1. IrNiCu2Al4 (Pmmm): HSE06 density of states within about 0.2 eV of the Fermi energy 0.255 states/eV per atom
2. TiIn (P4/mmm): HSE06 density of states within about 0.2 eV of the Fermi energy 0.463 states/eV per atom, mean Fermi speed 6.779 10⁵ m/s
3. WMoIrPt (Pmmm): LDA density of states within about 0.2 eV of the Fermi energy 0.606 states/eV per atom, mean Fermi speed 4.924 10⁵ m/s
4. Ti8CN (Fm-3m): OFR2 density of states within about 0.2 eV of the Fermi energy 1.272 states/eV per atom
5. Zr3C (Immm): LDA density of states within about 0.2 eV of the Fermi energy 0.876 states/eV per atom, mean Fermi speed 2.785 10⁵ m/s
6. Cr2AlB (P63/mmc), +1.6% uniaxial strain along [11-20]: optB86b-vdW density of states within about 0.2 eV of the Fermi energy 0.874 states/eV per atom
7. Zr2P2O (C2/m): MS0 density of states within about 0.2 eV of the Fermi energy 0.139 states/eV per atom
8. Pt2CuLi (Pmmm): PBEsol density of states within about 0.2 eV of the Fermi energy 0.755 states/eV per atom, mean Fermi speed 3.996 10⁵ m/s, G_VRH 56.73 GPa, Young's modulus (Voigt–Reuss–Hill average) 152.1 GPa, Drude ħω_p (rms average over x, y and z) 6.362 eV, direction-averaged ρλ 7.889 10⁻¹⁶ Ω m²
9. Au3CuAg2 (C2/m), +1.5% uniaxial strain along [010]: PBEsol+D3(BJ) density of states within about 0.2 eV of the Fermi energy 0.274 states/eV per atom
10. ScLa2Al2 (Cmmm): vdW-DF-C09 density of states within about 0.2 eV of the Fermi energy 1.201 states/eV per atom
11. kotulskite (PdTe) (P63/mmc), -1.2% biaxial strain in the (10-10) plane: PBEsol density of states within about 0.2 eV of the Fermi energy 0.505 states/eV per atom, mean Fermi speed 5.880 10⁵ m/s, Drude ħω_p (rms average over x, y and z) 5.949 eV, direction-averaged ρλ 9.989 10⁻¹⁶ Ω m², energy difference ΔE with respect to the unstrained lattice 2.319 meV atom⁻¹, ⟨σ∥⟩ (tension positive) -1.520 GPa
12. Nb6RhGa (Pm-3): r2SCAN density of states within about 0.2 eV of the Fermi energy 1.104 states/eV per atom
13. La2CoSn (R3m), -1.6% biaxial strain in the (11-20) plane: r2SCAN density of states within about 0.2 eV of the Fermi energy 0.878 states/eV per atom, mean Fermi speed 2.404 10⁵ m/s, energy difference ΔE with respect to the unstrained lattice 2.099 meV atom⁻¹, ⟨σ∥⟩ (tension positive) -0.893 GPa
14. WC-type molybdenum phosphide: rSCAN density of states within about 0.2 eV of the Fermi energy 0.383 states/eV per atom, mean Fermi speed 6.315 10⁵ m/s
15. SrSn4 (I4/mmm): r2SCAN+rVV10 density of states within about 0.2 eV of the Fermi energy 0.418 states/eV per atom
16. TiTaGe2 (Pmmm): LDA (VWN) density of states within about 0.2 eV of the Fermi energy 0.705 states/eV per atom, mean Fermi speed 3.971 10⁵ m/s
17. Pt2Cu (C2/c), on the lattice of Al2Cu: rev-vdW-DF2 density of states within about 0.2 eV of the Fermi energy 1.246 states/eV per atom
18. SrIr2O6 (P-31m): r2SCAN density of states within about 0.2 eV of the Fermi energy 0.511 states/eV per atom, spin polarization ratio near the Fermi energy 51.88 %, highest spin moment of any atom 0.491 Bohr magnetons
19. CuO (P42/mmc), -2.4% uniaxial strain along [100]: LDA density of states within about 0.2 eV of the Fermi energy 0.562 states/eV per atom, mean Fermi speed 2.957 10⁵ m/s, energy difference ΔE with respect to the unstrained lattice 3.240 meV atom⁻¹, uniaxial tensile stress (negative in compression) -4.183 GPa
20. Ba2IrNiO6 (Fm-3m), +3% biaxial strain in the (001) plane: LDA density of states within about 0.2 eV of the Fermi energy 1.375 states/eV per atom, highest spin moment of any atom 0.000 Bohr magnetons, spin polarization ratio near the Fermi energy 17.97 %
21. HfPt3Zr4N2 (Fmmm): r2SCAN+SOC density of states within about 0.2 eV of the Fermi energy 0.775 states/eV per atom
22. TiTa4 (R-3m), -3.6% biaxial strain in the (0001) plane: PBEsol density of states within about 0.2 eV of the Fermi energy 1.560 states/eV per atom, energy difference ΔE with respect to the unstrained lattice 42.14 meV atom⁻¹, ⟨σ∥⟩ (tension positive) -10.46 GPa
23. Al2PtPd (P4/mmm): WC+SOC density of states within about 0.2 eV of the Fermi energy 0.331 states/eV per atom, mean Fermi speed 9.111 10⁵ m/s
24. Ti2AgNiAl2 (P-6m2): WC density of states within about 0.2 eV of the Fermi energy 0.948 states/eV per atom